Computed values

1. bare AlN(10-10), F atom (bonded to C; F-C 1.36 Å; one of 3 alike) of intact adsorbed hexafluorobutadiene, coverage 1.08 per nm²: HSE06 ΔSCF on r2SCAN+rVV10 geometries (remark: its lab check passed, but had no case like this; at best metastable, as a reacted form is lower) F 1s core-level binding energy (CLBE, from the surface's pre-adsorption vacuum level, aligned to one measured peak) 691.53 eV
2. F-terminated amorphous Al2O3 (7.2 F nm⁻²), surface F atom (bonded to Al, and to Al of the adsorbate; 0.3 Å above the adsorbate-free surface's top heavy atom) beside intact adsorbed AlMe2(OiPr), coverage 0.90 per nm²: HSE06 ΔSCF on r2SCAN+rVV10 geometries (remark: its lab check passed, but had no case like this; one small patch, and a learned potential made the glass; the surface is metastable, as it has a lower form; a bond of the surface opens) F 1s core-level binding energy (CLBE, from the surface's pre-adsorption vacuum level, aligned to one measured peak) 693.27 eV
3. pristine β-Si3N4(0001), F atom (in F3W; bonded to W, and to Si of the surface) of the adsorbed product of the step WF5* → WF4* + F* (earlier: WF6 dissociates at its bond to F), coverage 0.67 per nm²: r2SCAN ΔSCF on r2SCAN+rVV10 geometries (remark: its lab check passed, but had no case like this; the surface is metastable, as it has a lower form; the product may have lower forms) F 1s core-level binding energy (CLBE, from the surface's pre-adsorption vacuum level, aligned to one measured peak) 692.21 eV
4. fluorinated monoclinic HfO2(-111) surface (18.3 F/nm²), surface F atom (bonded to Hf, and to Al of the adsorbate; 0.1 Å above the adsorbate-free surface's top heavy atom) beside intact adsorbed AlEt3, coverage 0.76 per nm²: r2SCAN ΔSCF on r2SCAN+rVV10 geometries (remark: its lab check passed, but had no case like this; the surface is metastable, as it has a lower form; partly dissociated, with a bond stretched by over 18%; a bond of the surface opens) F 1s core-level binding energy (CLBE, from the surface's pre-adsorption vacuum level, aligned to one measured peak) 693.11 eV
5. bare β-Ga2O3(010), F atom (in F5W; bonded to W; F-W 1.87 Å; one of 2 alike) of reacted WF6 (split into F5W (on Ga and O) and F (on Ga)), coverage 0.73 per nm²: r2SCAN ΔSCF on r2SCAN+rVV10 geometries (remark: its lab check passed, but had no case like this; the surface is metastable, as it has a lower form; other products may be lower) F 1s core-level binding energy (CLBE, from the surface's pre-adsorption vacuum level, aligned to one measured peak) 691.11 eV